Calculations on BaClBr (space group P4/nmm) with DFT-PBE yield a calculated bandgap of 4.41 eV.

With DFT-PBEsol, we obtain for P on the N site in rock salt TiN (space group Fm-3m) (1/16 substitution) a ΔE_sub of 4.30 eV.

With DFT-PBEsol, we obtain for PbSn (space group Cm) a mean bond length at the Pb site for 4-fold coordination of 2.936 Å.

Calculations on the (110) facet of chalcopyrite InGaP2 (space group I-42d) (slab thickness = 8.0 Å) with SevenNet-l3i5 (machine-learned potential) yield a γ_surf of 0.63 J m⁻².